Calculated properties

## V3KSi2O9 (space group P63/mmc), temperature: 300
r2SCAN+U results
share of the heat-carrying phonons' scattering that is by four-phonon collisions at 300 K by the Boltzmann equation in r2SCAN+U: 3.5 %
free path beyond which half of the heat is carried at 300 K by the Boltzmann equation in r2SCAN+U: 46.4 nm

## MgNi3O4 (space group Pm-3m), temperature: 300, grain: 20
r2SCAN+U results
share of the heat-carrying phonons' scattering that is by four-phonon collisions at 300 K by the Boltzmann equation in r2SCAN+U: 6.2 %
free path beyond which half of the heat is carried at 300 K by the Boltzmann equation in r2SCAN+U: 453.7 nm

## Cu6Rb4O5 (space group P-62c), temperature: 300
r2SCAN+U results
share of the heat-carrying phonons' scattering that is by four-phonon collisions at 300 K by the Boltzmann equation in r2SCAN+U: 26.0 %
free path beyond which half of the heat is carried at 300 K by the Boltzmann equation in r2SCAN+U: 2.1 nm

## Ag2Ni3Mn3FePt(AsO4)2(PO4)4 (space group C2), temperature: 300
r2SCAN+U results
share of the heat-carrying phonons' scattering that is by four-phonon collisions at 300 K by the Boltzmann equation in r2SCAN+U: 16.7 %
free path beyond which half of the heat is carried at 300 K by the Boltzmann equation in r2SCAN+U: 6.8 nm

## ordered W0.5Mo0.5O2 (space group Cmmm), temperature: 300
r2SCAN+U results
share of the heat-carrying phonons' scattering that is by four-phonon collisions at 300 K by the Boltzmann equation in r2SCAN+U: 3.6 %
free path beyond which half of the heat is carried at 300 K by the Boltzmann equation in r2SCAN+U: 75.4 nm
rise in the lattice thermal conductivity in r2SCAN+U at 300 K with one isotope of each element: 3.2 %

## AlFeF5 (space group Cmcm), temperature: 300
r2SCAN+U results
share of the heat-carrying phonons' scattering that is by four-phonon collisions at 300 K by the Boltzmann equation in r2SCAN+U: 19.5 %
free path beyond which half of the heat is carried at 300 K by the Boltzmann equation in r2SCAN+U: 3.3 nm